r2SCAN shifted to the HSE06 gap with spin–orbit coupling run on BiInS (C2/m) finished: theoretical absorption onset relative to the band gap = 0.11 eV, direct absorption edge (α = 10 μm⁻¹) = 1.49 eV, α_dir(589 nm) = 19 per μm, ideal PCE at 0.5 μm absorber thickness (direct transitions only) = 13.8 %
r2SCAN+rVV10 shifted to the HSE06 gap run on Ba₅P₃H (P6₃/mcm) finished: theoretical absorption onset relative to the band gap = 0.24 eV, direct absorption edge (α = 10 μm⁻¹) = 2.07 eV, α_dir(589 nm) = 10 per μm, ideal PCE at 0.5 μm absorber thickness (direct transitions only) = 27.5 %
r2SCAN+rVV10 shifted to the HSE06 gap run on Ra2BiI (R-3m) finished: theoretical absorption onset relative to the band gap = 0.02 eV, direct absorption edge (α = 10 μm⁻¹) = 1.87 eV, α_dir(589 nm) = 14 per μm, ideal PCE at 0.5 μm absorber thickness (direct transitions only) = 32.0 %
r2SCAN shifted to the HSE06 gap run on CaYAuSe3 (Cmcm) finished: theoretical absorption onset relative to the band gap = 0.18 eV, direct absorption edge (α = 10 μm⁻¹) = 3.02 eV, α_dir(589 nm) = 1.1 per μm, ideal PCE at 0.5 μm absorber thickness (direct transitions only) = 20.5 %
r2SCAN shifted to the HSE06 gap run on K₂CeCu₂S₄ (C2/m) finished: theoretical absorption onset relative to the band gap = 0.21 eV, direct absorption edge (α = 10 μm⁻¹) = 2.10 eV, α_dir(589 nm) = 10 per μm, ideal PCE at 0.5 μm absorber thickness (direct transitions only) = 24.9 %
r2SCAN+rVV10 shifted to the HSE06 gap run on HgI3 (C2) finished: theoretical absorption onset relative to the band gap = 0.10 eV, direct absorption edge (α = 10 μm⁻¹) = 2.67 eV, α_dir(589 nm) = 0.00 per μm, ideal PCE at 0.5 μm absorber thickness (direct transitions only) = 11.9 %
r2SCAN shifted to the HSE06 gap run on Ag₅BiO₄ (P2₁/c) finished: theoretical absorption onset relative to the band gap = 0.07 eV, direct absorption edge (α = 10 μm⁻¹) = 2.68 eV, α_dir(589 nm) = 0.00 per μm, ideal PCE at 0.5 μm absorber thickness (direct transitions only) = 9.9 %
r2SCAN+rVV10 shifted to the HSE06 gap run on KSn₂Se₄ (Cm) finished: theoretical absorption onset relative to the band gap = 0.25 eV, direct absorption edge (α = 10 μm⁻¹) = 2.85 eV, α_dir(589 nm) = 0.00 per μm, ideal PCE at 0.5 μm absorber thickness (direct transitions only) = 14.6 %
r2SCAN shifted to the HSE06 gap with spin–orbit coupling run on Fr₂Ga₃ (I4/mmm) finished: theoretical absorption onset relative to the band gap = 0.54 eV, direct absorption edge (α = 10 μm⁻¹) = 1.03 eV, α_dir(589 nm) = 66 per μm, ideal PCE at 0.5 μm absorber thickness (direct transitions only) = 1.0 %
r2SCAN+rVV10 shifted to the HSE06 gap run on Ca₅Sb₂Te₂ (Cmce) finished: theoretical absorption onset relative to the band gap = 0.47 eV, direct absorption edge (α = 10 μm⁻¹) = 1.93 eV, α_dir(589 nm) = 17 per μm, ideal PCE at 0.5 μm absorber thickness (direct transitions only) = 22.4 %
r2SCAN shifted to the HSE06 gap run on Li2PbPuSe4 (P2/m) finished: theoretical absorption onset relative to the band gap = 0.18 eV, direct absorption edge (α = 10 μm⁻¹) = 1.56 eV, α_dir(589 nm) = 11 per μm, ideal PCE at 0.5 μm absorber thickness (direct transitions only) = 6.4 %
r2SCAN+rVV10 shifted to the HSE06 gap run on Rb2TaTe3 (P-1) finished: theoretical absorption onset relative to the band gap = 0.05 eV, direct absorption edge (α = 10 μm⁻¹) = 2.59 eV, α_dir(589 nm) = 2.8 per μm, ideal PCE at 0.5 μm absorber thickness (direct transitions only) = 24.0 %
r2SCAN+U shifted to the HSE06 gap run on Li3CoMn2O6 (C2) finished: theoretical absorption onset relative to the band gap = 0.04 eV, direct absorption edge (α = 10 μm⁻¹) = 2.78 eV, α_dir(589 nm) = 0.00 per μm, ideal PCE at 0.5 μm absorber thickness (direct transitions only) = 7.9 %
r2SCAN shifted to the HSE06 gap run on SrAg₂TeO₆ (P2₁/c) finished: theoretical absorption onset relative to the band gap = 0.06 eV, direct absorption edge (α = 10 μm⁻¹) = 1.74 eV, ideal PCE at 0.5 μm absorber thickness (direct transitions only) = 27.2 %
r2SCAN+U shifted to the HSE06 gap run on Sr6Co5O15 (C2) finished: theoretical absorption onset relative to the band gap = 0.04 eV, direct absorption edge (α = 10 μm⁻¹) = 3.33 eV, α_dir(589 nm) = 0.00 per μm, ideal PCE at 0.5 μm absorber thickness (direct transitions only) = 11.5 %
r2SCAN+rVV10 shifted to the HSE06 gap run on C3H6F3O3SSe2 (P-1) finished: theoretical absorption onset relative to the band gap = 0.00 eV, direct absorption edge (α = 10 μm⁻¹) = 2.10 eV, ideal PCE at 0.5 μm absorber thickness (direct transitions only) = 24.3 %
r2SCAN+rVV10 shifted to the HSE06 gap run on Sb₄SiTe₇ (P3̄m1) finished: theoretical absorption onset relative to the band gap = 0.07 eV, direct absorption edge (α = 10 μm⁻¹) = 0.96 eV, α_dir(589 nm) = 110 per μm, ideal PCE at 0.5 μm absorber thickness (direct transitions only) = 12.2 %
r2SCAN+U shifted to the HSE06 gap run on VSb3(PO4)4 (Pm) finished: theoretical absorption onset relative to the band gap = 1.23 eV, direct absorption edge (α = 10 μm⁻¹) = 4.67 eV, α_dir(589 nm) = 0.00 per μm, ideal PCE at 0.5 μm absorber thickness (direct transitions only) = 2.3 %
r2SCAN shifted to the HSE06 gap run on Lu2S3 (Pnma) finished: theoretical absorption onset relative to the band gap = 0.65 eV, direct absorption edge (α = 10 μm⁻¹) = 2.95 eV, α_dir(589 nm) = 0.87 per μm, ideal PCE at 0.5 μm absorber thickness (direct transitions only) = 13.7 %
r2SCAN shifted to the HSE06 gap run on Li2Mg3GeSi (R3m) finished: theoretical absorption onset relative to the band gap = 0.92 eV, direct absorption edge (α = 10 μm⁻¹) = 2.04 eV, α_dir(589 nm) = 11 per μm, ideal PCE at 0.5 μm absorber thickness (direct transitions only) = 4.1 %
r2SCAN+U+rVV10 shifted to the HSE06 gap run on CrUI₆ (C2/m) finished: theoretical absorption onset relative to the band gap = 0.02 eV, direct absorption edge (α = 10 μm⁻¹) = 1.63 eV, α_dir(589 nm) = 2.7 per μm, ideal PCE at 0.5 μm absorber thickness (direct transitions only) = 28.4 %
r2SCAN+rVV10 shifted to the HSE06 gap run on Cs₂K₅O₂Cl₃ (I4/mmm) finished: theoretical absorption onset relative to the band gap = 0.14 eV, direct absorption edge (α = 10 μm⁻¹) = 5.62 eV, α_dir(589 nm) = 0.00 per μm, ideal PCE at 0.5 μm absorber thickness (direct transitions only) = 9.1 %
r2SCAN+U shifted to the HSE06 gap run on Co₂F₅ (P1̄) finished: theoretical absorption onset relative to the band gap = 1.11 eV, direct absorption edge (α = 10 μm⁻¹) = 3.26 eV, α_dir(589 nm) = 0.00 per μm, ideal PCE at 0.5 μm absorber thickness (direct transitions only) = 2.5 %
r2SCAN shifted to the HSE06 gap run on Na₂PbNpS₄ (P2/m) finished: theoretical absorption onset relative to the band gap = 0.30 eV, direct absorption edge (α = 10 μm⁻¹) = 3.53 eV, α_dir(589 nm) = 3.2 per μm, ideal PCE at 0.5 μm absorber thickness (direct transitions only) = 19.2 %